Formula, Symmetry, Case, Functional, Remark, Result, experiment
Ti₃SnC, #127, without spin polarization, DFT (r2SCAN), -, theoretical density 6.02 g/cm³; energy of cohesion 5.64 eV per atom; DOS at E_F 0.826 per eV per atom, -
dimagnesium silicide (Mg₂Si), #62, -, DFT (r2SCAN), -, theoretical density 2.18 g/cm³; energy relative to competing phases 89 meV atom⁻¹; energy of cohesion 2.81 eV per atom; DOS at E_F 0.12 per eV per atom, "Mg2Si (fluorite, Fm-3m): density = 1.94 g/cm³ (293 K)"
Ca2CdSb2, Pnma, -, an optimally tuned hybrid (PBE-based), -, tuned fraction of short-range exact exchange 29.4 %; spread Ω of the Wannier function used in the optimal tuning 4.27 Å², -
Sr₂ZnGa₇, #115, -, r2SCAN+rVV10, -, magnetic moment 0.00 Bohr magnetons per atom, -
PdAsSe, #198, (100) slab, the study of adsorption in HSE06 (starting from r2SCAN's structures), -, ΔE_ads(OH) at the HSE06 level 0.25 eV; energy of oxygen adsorption with the Heyd–Scuseria–Ernzerhof (HSE06) functional 1.65 eV; difference in adsorption energy (O minus OH) at the HSE06 level 1.40 eV, -
Na₃Sr₃Bi₂P, #189, -, DD-r2SCANH with spin-orbit coupling, -, calculated energy gap 1.29 eV, -
perovskite-type DyRh₃B, -, -, DFT-PBEsol, -, theoretical density 11.25 g/cm³; energy relative to competing phases -47 meV atom⁻¹; DOS at E_F 0.74 per eV per atom, -
W₂FeB₂, #71, -, DFT (r2SCAN), -, volume per atom 10.3 Å³/atom, -
Ti3InC2, P63/mmc, -, DFT-PBEsol, -, theoretical density 5.98 g/cm³; energy relative to competing phases -14 meV atom⁻¹; DOS at E_F 0.29 per eV per atom, -
SrAg₄Al₆, #187, -, DFT (r2SCAN), -, calculated energy gap 0.00 eV, -
X2-Sc2SiO5, C2/c, interstitial Co, "the study of a defect (r2SCAN, against HSE06's band edges)", -, defect formation energy at mid-gap under the most favorable growth conditions 2.26 eV; midgap interstitial formation energy E_form relative to the elemental phase 2.26 eV, -
Sc₈Zr₂₄C, #123, without spin polarization, DFT (r2SCAN), -, volume per atom 23.0 Å³/atom, -
HfGaGe, #63, -, DFT (r2SCAN), -, compression modulus 118 GPa, -
La₈Hf₁₅Ir₁₆Zn, #115, without spin polarization, DFT (r2SCAN), -, theoretical density 12.95 g/cm³; energy of cohesion 6.94 eV per atom; DOS at E_F 0.833 per eV per atom, -
AgGa₅Te₈, #111, -, evGW0, -, calculated energy gap 1.22 eV, -
ZrNb5C4, C2/m, -, DFT (LDA), -, E_form -0.60 eV per atom, -
Ba3Fe2WO9, P63/mmc, -, DFT (r2SCAN), -, E_form -2.55 eV per atom, -
CdInAsS, #29, -, r2SCAN+rVV10, -, magnetic moment 0.00 Bohr magnetons per atom, -
Mo₄N₃, #44, Fᵢ, DFT (r2SCAN), "with one N atom pushed out of its site, with the framework broken", binding energy (BE) of one additional F atom -0.53 eV, -
ordered Mg₀.₆Cd₀.₄Te, #160, -, r2SCAN+rVV10, -, compression modulus 40 GPa, -
Dy₂NiSb₄, #115, -, r2SCAN+rVV10, -, modulus of rigidity 40 GPa; Young's modulus of elasticity 103 GPa, -
ScWSi, P-62m, -, DFT (r2SCAN), -, compression modulus 157 GPa, -
Pd₅Al₂Si, #55, Mgᵢ, DFT (r2SCAN), "with one Al atom pushed out of its site, with the framework broken", binding energy (BE) of one additional Mg atom -1.32 eV, -
Mg₃Rh₅B₂, #127, -, DFT (r2SCAN), -, theoretical density 7.78 g/cm³; energy relative to competing phases -34 meV atom⁻¹; energy of cohesion 5.07 eV per atom; DOS at E_F 0.29 per eV per atom, -
ordered HgTe₀.₈S₀.₂, #160, -, r2SCAN+rVV10, -, theoretical density 7.82 g/cm³; energy relative to competing phases 34 meV atom⁻¹; energy of cohesion 1.82 eV per atom; DOS at E_F 0.02 per eV per atom, -
ordered Mg₀.₂Cd₀.₈Se, #82, -, hybrid DFT (HSE06), -, volume per atom 28.4 Å³/atom, -
sodium cuprate(III) (NaCuO₂), #12, -, DFT (r2SCAN), -, theoretical density 4.32 g/cm³; energy of cohesion 3.82 eV per atom, -
Ba2CuIrO6, I4/m, (101) surface, DFT (r2SCAN), -, energy of adsorption of H₂O (r²SCAN meta-GGA) -0.73 eV; energy of adsorption of NH₃ (r²SCAN meta-GGA) -0.57 eV; E_ads(H₂O) − E_ads(NH₃) (r2SCAN) -0.158 eV, -
Mg4ZrN4, P-1, interstitial O, DFT (r2SCAN), -, relaxation volume of one O interstitial -2.8 Å³; total magnetic moment of the cell with one extra O atom relative to the pristine cell 0.00 Bohr magnetons, -
Bi₂FeAlO₆, #7, -, DFT (r2SCAN), -, maximum local magnetic moment 3.64 Bohr magnetons; magnetization 0.00 T; FM stabilisation energy against the most favourable competing order -247 meV per magnetic atom, -
ZrTa₂C₂, #71, -, DFT (r2SCAN), -, E_form -0.77 eV per atom, -
Hf7Sn8VF48, I4/mmm, -, r2SCAN0, the magnetic order is undecided, magnetic moment 0.02 Bohr magnetons per atom, -